Within r2SCAN meta-GGA, nitrogen substituting for oxygen in amorphous indium gallium zinc oxide (In:Ga:Zn = 1:1:4) (O site, d(O–Ga) = 1.85, 1.85 Å and d(O–Zn) = 1.92 Å in the pristine structure, EF = E_CBM, chemical potentials from ½N₂ and ½O₂) (remark: a learned potential made the glass; not checked against measurements, and a related check on crystals missed; one site in one model) is found to have a formation energy (charge +1) of 5.38 eV and a formation energy (charge -1) of 3.84 eV.